- the first intermediate in the aqueous cleavage of the Si-N bond of Si(NH2)2F-NHSiH3 (a cluster model of silicon nitride) by H3PO4, 2 further explicit waters, etchant at 1 mol/L, associative path; at this point: adduct: ωB97M-V/SMD//B3LYP-D4 Si-N Wiberg bond order (bond to the leaving group) 0.79, intrinsic atomic orbital charge on the central Si 1.81 e, intrinsic atomic orbital charge on the leaving N -1.18 e, Si-O Wiberg bond order (new bond) 0.59
- transition state 1 of the aqueous Si(NH₂)₂F-NHSiH₃ + HF reaction (Si-N cleavage, silicon nitride cluster model), no further explicit waters, etchant at 1 mol/L, associative path; at this point: Si-F forms and H transfer: ωB97M-V/SMD//B3LYP-D4 Si-N Wiberg bond order (bond to the leaving group) 0.55, intrinsic atomic orbital charge on the central Si 1.88 e, intrinsic atomic orbital charge on the leaving N -1.01 e, Si-F Wiberg bond order (forming bond) 0.10
- third TS of OH⁻-induced Si–N bond scission in aqueous Si(NH₂)(OH)₂-N(SiH₃)₂ (a molecular model of silicon nitride), 3 further explicit waters, etchant at 1 mol/L, associative path; at this point: H transfer: ωB97M-V/SMD//B3LYP-D4 Si-N Wiberg bond order (bond to the leaving group) 0.61, intrinsic atomic orbital charge on the central Si 1.79 e, intrinsic atomic orbital charge on the leaving N -1.35 e
- first transition state in the aqueous cleavage of the Si-N bond of Si(NH2)3-NHSiH3 (a cluster model of silicon nitride) by water (helped by acetic acid), 3 further explicit waters, etchant at 1 mol/L, associative path; at this point: Si-O forms: ωB97M-V/SMD//B3LYP-D4 Si-N Wiberg bond order (bond to the leaving group) 0.78, intrinsic atomic orbital charge on the central Si 1.74 e, intrinsic atomic orbital charge on the leaving N -1.20 e, Si-O Wiberg bond order (forming bond) 0.17
- the second transition state in the aqueous cleavage of the Si-N bond of Si(OH)3-NH2 (a cluster model of silicon nitride) by water (helped by NH3), 3 further explicit waters, etchant at 1 mol/L, associative path; at this point: H transfer: ωB97M-V/SMD//B3LYP-D4 Si-N Wiberg bond order (bond to the leaving group) 0.38, intrinsic atomic orbital charge on the central Si 1.83 e, intrinsic atomic orbital charge on the leaving N -0.76 e
- first Si-N hydrolysis intermediate (silicon nitride cluster model Si(NHSiH₃)₂(OH)-NHSiH₃, NH₃-assisted, aqueous), 3 further explicit waters, etchant at 1 mol/L, associative path; at this point: adduct: ωB97M-V/SMD//B3LYP-D4 Si-N Wiberg bond order (bond to the leaving group) 0.74, intrinsic atomic orbital charge on the central Si 1.73 e, intrinsic atomic orbital charge on the leaving N -1.17 e
- second transition state in the aqueous cleavage of the Si-N bond of Si(OH)-NH at a corner of the cage Si4(NH)6, whose other corners bear H (a cluster model of silicon nitride) by HF, 3 further explicit waters, etchant at 1 mol/L, associative path; at this point: Si-N breaks: ωB97M-V/SMD//B3LYP-D4 Si-N Wiberg bond order (bond to the leaving group) 0.18, intrinsic atomic orbital charge on the central Si 1.85 e, intrinsic atomic orbital charge on the leaving N -0.99 e
- second intermediate in the aqueous cleavage of the Si-N bond of Si(NH2)-NH at a corner of the cage Si4(NH)6, whose other corners bear H (a cluster model of silicon nitride) by F⁻, 3 further explicit waters, etchant at 1 mol/L, associative path; at this point: adduct: ωB97M-V/SMD//B3LYP-D4 Si-N Wiberg bond order (bond to the leaving group) 0.68, intrinsic atomic orbital charge on the central Si 1.75 e, intrinsic atomic orbital charge on the leaving N -1.18 e, Si-F Wiberg bond order (new bond) 0.48
- second transition state in the aqueous cleavage of the Si-N bond of Si(NH2)3-NHSi(OH)3 (a cluster model of silicon nitride) by F⁻, 3 further explicit waters, etchant at 1 mol/L, associative path; at this point: H transfer: ωB97M-V/SMD//B3LYP-D4 Si-N Wiberg bond order (bond to the leaving group) 0.70, intrinsic atomic orbital charge on the central Si 1.73 e, intrinsic atomic orbital charge on the leaving N -1.20 e
- first intermediate in the aqueous cleavage of the Si-N bond of Si(OH)2-NH in the ring Si(OH)2NH(SiH2NH)2 (a cluster model of silicon nitride) by F⁻, 3 further explicit waters, etchant at 1 mol/L, associative path; at this point: adduct: ωB97M-V/SMD//B3LYP-D4 Si-N Wiberg bond order (bond to the leaving group) 0.68, intrinsic atomic orbital charge on the central Si 1.80 e, intrinsic atomic orbital charge on the leaving N -1.17 e, Si-F Wiberg bond order (new bond) 0.36
- fifth transition state in the aqueous cleavage of the Si-N bond of Si(OSiH3)(NH2)2-NHSiH3 (a cluster model of silicon oxynitride) by HF with H3O⁺, 3 further explicit waters, etchant at 1 mol/L, its parts already together, associative path; at this point: 2 H transfers: ωB97M-V/SMD//B3LYP-D4 Si-N Wiberg bond order (bond to the leaving group) 0.59, intrinsic atomic orbital charge on the central Si 1.80 e, intrinsic atomic orbital charge on the leaving N -1.11 e
- transition state 1 of the aqueous reaction in which water, aided by NH₃, splits the Si–N bond of the Si nitride model cluster Si(NH₂)₃-NHSiH₃, 3 further explicit waters, etchant at 1 mol/L, associative path; at this point: Si-O forms and H transfer: ωB97M-V/SMD//B3LYP-D4 Si-N Wiberg bond order (bond to the leaving group) 0.73, intrinsic atomic orbital charge on the central Si 1.69 e, intrinsic atomic orbital charge on the leaving N -1.18 e, Si-O Wiberg bond order (forming bond) 0.36
- third transition state of H₂SO₄-aided water attack on the silicon nitride model cluster Si(NH₂)₃-NHSiH₃ in aqueous solution (Si–N cleavage pathway), 3 further explicit waters, etchant at 1 mol/L, its parts already together, associative path; at this point: H transfer: ωB97M-V/SMD//B3LYP-D4 Si-N Wiberg bond order (bond to the leaving group) 0.79, intrinsic atomic orbital charge on the central Si 1.75 e, intrinsic atomic orbital charge on the leaving N -1.18 e
- fifth transition state in the aqueous cleavage of the Si-N bond of Si(NH2)2F-NHSiH3 (a cluster model of silicon nitride) by HF2⁻, 1 further explicit water, etchant at 1 mol/L, associative path; at this point: H transfer: ωB97M-V/SMD//B3LYP-D4 Si-N Wiberg bond order (bond to the leaving group) 0.36, intrinsic atomic orbital charge on the central Si 1.86 e, intrinsic atomic orbital charge on the leaving N -0.95 e
- fourth transition state in the aqueous cleavage of the Si-N bond of Si(NH2)(OH)2-NH2 (a cluster model of silicon nitride) by water, 3 further explicit waters, in pure water, associative path; at this point: Si-N breaks: ωB97M-V/SMD//B3LYP-D4 Si-N Wiberg bond order (bond to the leaving group) 0.19, intrinsic atomic orbital charge on the central Si 1.85 e, intrinsic atomic orbital charge on the leaving N -0.82 e
- third intermediate in the aqueous cleavage of the Si-N bond of Si(NH2)3-NHSiH3 (a cluster model of silicon nitride) by water, 3 further explicit waters, in pure water, associative path; at this point: adduct: ωB97M-V/SMD//B3LYP-D4 Si-N Wiberg bond order (bond to the leaving group) 0.37, intrinsic atomic orbital charge on the central Si 1.71 e, intrinsic atomic orbital charge on the leaving N -0.94 e, Si-O Wiberg bond order (new bond) 0.86
- third intermediate in the aqueous cleavage of the Si-N bond of Si(OH)2F-NHSiH3 (a cluster model of silicon nitride) by water, 3 further explicit waters, in pure water, associative path; at this point: adduct: ωB97M-V/SMD//B3LYP-D4 Si-N Wiberg bond order (bond to the leaving group) 0.42, intrinsic atomic orbital charge on the central Si 1.91 e, intrinsic atomic orbital charge on the leaving N -0.94 e
- second intermediate that forms as the OH⁻ ion splits the Si–N bond of an aqueous SiF₃-NHSiH₃ cluster used to model Si3N4, 3 further explicit waters, etchant at 1 mol/L, associative path; at this point: adduct: ωB97M-V/SMD//B3LYP-D4 Si-N Wiberg bond order (bond to the leaving group) 0.43, intrinsic atomic orbital charge on the central Si 1.99 e, intrinsic atomic orbital charge on the leaving N -0.96 e, Si-O Wiberg bond order (new bond) 0.82
- seventh intermediate in the aqueous cleavage of the Si-N bond of Si(NH2)3-NH2 (a cluster model of silicon nitride) by water (helped by H2PO4⁻), 3 further explicit waters, etchant at 1 mol/L, associative path; at this point: adduct: ωB97M-V/SMD//B3LYP-D4 Si-N Wiberg bond order (bond to the leaving group) 0.42, intrinsic atomic orbital charge on the central Si 1.74 e, intrinsic atomic orbital charge on the leaving N -0.76 e, Si-O Wiberg bond order (new bond) 0.72
- the second intermediate in the aqueous cleavage of the Si-N bond of Si(NH2)3-NHSi(CH3)3 (a cluster model of SiCN) by H3PO4, 3 further explicit waters, etchant at 1 mol/L, associative path; at this point: adduct: ωB97M-V/SMD//B3LYP-D4 Si-N Wiberg bond order (bond to the leaving group) 0.53, intrinsic atomic orbital charge on the central Si 1.72 e, intrinsic atomic orbital charge on the leaving N -0.93 e, Si-O Wiberg bond order (new bond) 0.58
- fourth transition state in the aqueous cleavage of the Si-N bond of SiF3-NHSiH3 (a cluster model of silicon nitride) by NH3, 3 further explicit waters, etchant at 1 mol/L, associative path; at this point: Si-N breaks: ωB97M-V/SMD//B3LYP-D4 Si-N Wiberg bond order (bond to the leaving group) 0.05, intrinsic atomic orbital charge on the central Si 2.00 e, intrinsic atomic orbital charge on the leaving N -1.02 e
- second transition state in the aqueous cleavage of the Si-N bond of Si(NHSiH3)3-NH2 (a cluster model of silicon nitride) by HF with H3O⁺, 3 further explicit waters, etchant at 1 mol/L, its parts already together, associative path; at this point: H transfer: ωB97M-V/SMD//B3LYP-D4 Si-N Wiberg bond order (bond to the leaving group) 0.45, intrinsic atomic orbital charge on the central Si 1.75 e, intrinsic atomic orbital charge on the leaving N -0.77 e
- second transition state in the aqueous cleavage of the Si-N bond of SiF2-NH in the ring SiF2NH(SiH2NH)2 (a cluster model of silicon nitride) by water, 3 further explicit waters, in pure water, associative path; at this point: H transfer: ωB97M-V/SMD//B3LYP-D4 Si-N Wiberg bond order (bond to the leaving group) 0.69, intrinsic atomic orbital charge on the central Si 1.86 e, intrinsic atomic orbital charge on the leaving N -1.17 e
- first transition structure in the reaction where the HF₂⁻ anion cleaves the Si–N bond of Si(NH₂)₂F–NHSiH₃ (a molecular model of silicon nitride) in water, 1 further explicit water, etchant at 1 mol/L, associative path; at this point: Si-F forms and H transfer: ωB97M-V/SMD//B3LYP-D4 Si-N Wiberg bond order (bond to the leaving group) 0.75, intrinsic atomic orbital charge on the central Si 1.84 e, intrinsic atomic orbital charge on the leaving N -1.20 e, Si-F Wiberg bond order (forming bond) 0.12